DFT results

r²SCAN run on A-Gd2O3(0001) surface, 17.3 Å thin film finished: electron affinity = 1.8 eV [measured: Gd2O3 (Ia-3): electron affinity = 2.5 eV]
GGA-PBEsol run on ordered Ge0.125Si0.875 (P1, no. 1), boron at the silicon position (B(Si)) (site 3 of 7), sublattice concentration 1/28 finished: lattice parameter along the a axis = 3.833 Å, length of lattice vector b = 6.617 Å, lattice parameter c = 6.630 Å, average distance from the dopant site to its 4 nearest neighbors = 2.054 Å, per-atom volume change ΔV/V_0 = -2.970 %